Computed values

compound; space group; system; functional; remark; result
O_i near the SiO2/GaN interfaces (polar faces of GaN); -; 0.2 Å into the GaN from interface 1, the Ga face, (0001), of GaN against SiO2, bonded to 4 Ga at charge +2, bonded to 3 Ga at charge -2, Fermi level at the VBM of GaN, against O2 molecules; hybrid DFT (HSE06); "one site in one model; not checked against measurements"; defect formation energy in charge state 0 0.21 eV
clean Pd(111) surface; -; "C atom (in C2H5Al; bonded to 2 H, C and Al) of reacted AlEt3 (split into C2H5Al (on Pd) and 2 × C2H5 (on Pd)), adsorption density 0.95 nm⁻²"; RPBE ΔSCF on r2SCAN+rVV10 geometries; "not checked against measurements; other products may be lower"; core-level C 1s binding-energy shift (relative to C bonded to 2 H, C and Al in gaseous AlEt3, after adding the adsorbate-free surface's work function) -0.73 eV
beta-YF3; -; Ca_Y center, μ_i = μ_i(pure element) for every species; r2SCAN with HSE06 band edges; not checked against measurements; "ΔH_f (E_F = E_VBM + E_g/2) 2.29 eV; equilibrium charge state for a mid-gap Fermi level -1 e"
monoclinic HfO2; P21/c, #14; (Y_Hf–H_i) defect complex, charge -1, spin 1/2, about C1 symmetry, nucleus: Hf with 7 O at 2.07 to 2.25 Å, 3.19 Å from the atom with the most spin; hybrid DFT (HSE06); this charge is never the stable one; "spin density integrated over the atom's Voronoi cell 0.164 electrons; spin-up minus spin-down s occupation in the atom's PAW sphere 0.001 electrons; atomic p spin population ρ_p (PAW sphere) 0.003 electrons; d contribution to the site's PAW-sphere spin magnetisation 0.135 electrons"